Within DFT-HSE06, wurtzite-type AlN with zinc substituted on 12.5% and titanium on 12.5% of the cation sites (σ = 0, single SQS configuration, Al36Zn6Ti6N48) (remark: not checked against measurements) is found to have a lattice constant a of 3.156 Å and a lattice constant c of 5.001 Å.
aqueous Si-N scission with H3PO4 as the etching species (Si(NH2)3-N(CH3)SiH3 cluster for SiCN) (1 M etchant, 3 more waters treated explicitly, associative channel) was studied in r2SCAN-D4/SMD//B3LYP-D4 (remark: this method missed its lab check), where its Gibbs energy of the third intermediate relative to the separated reactants (adduct, 25 °C) equals -61.3 kJ/mol, its Gibbs energy of the fourth transition state relative to the separated reactants (Si-N breaks, 25 °C) equals -41.8 kJ/mol and its Gibbs energy of the product complex relative to the separated reactants (25 °C) equals -67.5 kJ/mol.
Within DD-PBE0 on HSE06 geometries, B incorporated on the C sublattice in 4H-silicon carbide (4H polytype, charge +1, spin 1, on the quasi-cubic site of C, about Cs symmetry, nucleus: Si with 3 C at 1.87 to 1.88 Å and 1 B at 2.01 Å, 2.01 Å from the atom with the most spin) (remark: the ground state is unsure) is found to have a net spin on the atom (in its Voronoi cell) of 0.077 electrons.
Within DD-r2SCAN, S incorporated on the N sublattice in beta-silicon nitride (most favourable atomic arrangement for each defect charge) (remark: a doubtful state; not checked against measurements) is found to have a transition level above valence band (+1/-1) of 4.54 eV, a pressure coefficient of the transition level's height above the valence band (+1/-1) of -5 meV/GPa and a pressure coefficient of the transition level's depth below the conduction band (+1/-1) of 19 meV/GPa.
Within RPBE on r2SCAN geometries, Co incorporated on the W sublattice in tungsten carbide [P-6m2] (chemical-potential range limited by precipitation of the pure elements or by vacancies forming spontaneously, without other compounds as competing phases) (remark: not checked against measurements) is found to have a solution energy (W-rich, Co from bulk Co) of 2.61 eV and a solution energy (C-rich, Co from bulk Co) of 2.20 eV.
the gas-phase dissociation VOBr2⁺ → VOBr + Br⁺ was studied in ωB97M-V//ωB97X-D3(BJ) (remark: not checked against measurements; unsure, as CCSD(T) disagrees), where its dissociation energy at 0 K equals 4.97 eV.
the aqueous cleavage of the Si-N bond of Si(NH2)3-NH2 (a cluster model of silicon nitride) by H2O2 (keeping its O-O bond) (3 further explicit waters, etchant at 1 mol/L, associative path) was studied in ωB97M-V/SMD//B3LYP-D4 (remark: this method missed its lab check), where its Gibbs energy of the reactant complex relative to the separated reactants (25 °C) equals 9.8 kJ/mol, its Gibbs energy of the first transition state relative to the separated reactants (Si-O forms, 25 °C) equals 51.0 kJ/mol, its Gibbs energy of the intermediate relative to the separated reactants (adduct, 25 °C) equals -6.2 kJ/mol, its Gibbs energy of the second transition state relative to the separated reactants (Si-N breaks, 25 °C) equals 6.9 kJ/mol and its Gibbs energy of the product complex relative to the separated reactants (25 °C) equals -53.0 kJ/mol.
aqueous [TeCl4(H2O)2] (octahedral, singlet) was studied in B3LYP-D4/C-PCM with no outer waters, where its highest harmonic wavenumber equals 3806 cm-1.
F on O's site in monoclinic ZrO2 [P21/c] (on the 4e site with 3 Zr + 1 O neighbours at a mean 2.21 Å) was studied in DFT-r2SCAN, where its unpaired electrons (charge +1) equals 0.0 and its unpaired electrons (charge 0) equals 1.
Within HSE06 on r2SCAN+rVV10 geometries, wurtzite-type AlN with zinc substituted on 8.33% and zirconium on 8.33% of the cation sites (unstressed, one Al40Zn4Zr4N48 SQS, +P to −P along the lowest unconstrained path located, 48 f.u. switched) is found to have a calculated band gap (at the transition state) of 3.3 eV.
Within DFT-r2SCAN, H_O (one H on an O site) in amorphous In-Ga-Zn oxide with In:Ga:Zn = 1:4:1 (defect charge +1, H bridging Ga and Zn at 1.70 and 1.84 Å respectively, H to nearest O 2.56 Å) (remark: a learned potential made the glass; this method's wavenumbers just missed their lab check) is found to have a highest harmonic wavenumber of H of 1473 cm-1 and a Bader charge of H of -0.46 e.
Within transition-state theory on optB88-vdW//r2SCAN+rVV10, the reaction SiH3(NiPr2) → SiH2(NiPr2)* + H* (SiH3(NiPr2) = (diisopropylamino)silane) at a full inhibitor layer of aniline (bound by aniline → C6H6N* + ½ H2; 2.0 per nm²), less one molecule per cell, on clean (110) surface of tungsten (lateral cell area 1.48 nm², under 10 Pa of gas) (remark: not checked against measurements; other bonds change too; with estimated vibrations) is found to have a log10 of the net rate per site in s⁻¹, ignoring competing reactions (150 °C) of 4.3, a log10 of the net rate per site in s⁻¹, ignoring competing reactions (250 °C) of 4.3 and a log10 of the net rate per site in s⁻¹, ignoring competing reactions (350 °C) of 4.3.